Calculations on Pb2TiSnO6 [P4/mmm] with r2SCAN meta-GGA yield a theoretical band gap E_g of 2.19 eV. Calculations on cubic SnTiBa2O6 [Fm-3m] with DFT (PBE) yield a unit-cell edge length a of 8.198 angstrom, a theoretical density of 6.477 g/cm^3, an average nearest-neighbor distance of 2.187 angstrom, a d_min(Ti–first shell) of 1.996 angstrom and a largest Ti–ligand distance in the first coordination shell of 1.996 angstrom. Calculations on rhombohedral ZnCs2SeSO6 [R-3m] (-0.5% biaxial strain in the (0001) plane) with DFT (PBEsol) yield a unit-cell edge length a of 5.494 angstrom, a unit cell dimension c of 42.23 angstrom, a theoretical density of 4.857 g/cm^3, an average nearest-neighbor distance of 1.945 angstrom, a d_min(Cs–first shell) of 3.065 angstrom and a largest Cs–ligand distance in the first coordination shell of 3.738 angstrom. With PBE+D3(BJ), we obtain for InGaS2 [P-6m2] (+2% biaxial strain in the (0001) plane) an atomic volume of 24.5 Å³/atom. Calculations on orthorhombic NiFeB2 [Pmn21] (-1% biaxial strain in the (001) plane) with DFT (PBEsol) (remark: doubtful) yield a DOS within ~0.2 eV of E_F of 0.274 states/eV per atom. Calculations on tetragonal Cu6Ca2P5 [I4/mmm] (+1% biaxial strain in the (001) plane) with DFT (PBE) yield a unit-cell edge length a of 4.053 angstrom, a unit cell dimension c of 24.43 angstrom, a theoretical density of 5.100 g/cm^3, an average nearest-neighbor distance of 2.454 angstrom, a d_min(Ca–first shell) of 3.059 angstrom and a largest Ca–ligand distance in the first coordination shell of 3.195 angstrom. As measured, unstrained Cu6Ca2P5 (I4/mmm) has a = 4.015, c = 24.657 Å. With GFN1-xTB (tight binding), we obtain for monoclinic TaZr3S8 [P2/m] (remark: doubtful: it relaxed to a cell whose proportions differ from the given one's by over 8%) a minimum optical phonon frequency ω_min at the Γ point (imaginary modes negative) of 32.95 1/cm. Calculations on Ga4TeSe3 [P3m1] (-1.2% uniaxial strain along [11-20]) with PBE+D3(BJ) yield a minimum optical phonon frequency ω_min at the Γ point (imaginary modes negative) of 18.58 1/cm. Calculations on monoclinic Hg2Zn2Se3Te [Pm] (+2.4% uniaxial strain along [100]) with r2SCAN meta-GGA yield an atomic volume of 27.7 Å³/atom. With PET-OMat-S (machine-learned potential), we obtain for orthorhombic NiIrGe2 [Pmn21] (+1% biaxial strain in the (001) plane) a strain energy per atom of 2.150 meV/atom and an average in-plane stress (σ_xx + σ_yy)/2 (tensile > 0) of 2.254 GPa. With EAM (force field), we obtain for MoSi2-type Au2Al [I4/mmm] (-3% uniaxial strain along [001]) (remark: without LO-TO splitting) a highest optical phonon frequency at Γ of 238 1/cm. With MACE-MPA-0 (machine-learned potential), we obtain for rhombohedral ZrAl2PbO6 [R32] an atomic volume of 10.9 Å³/atom.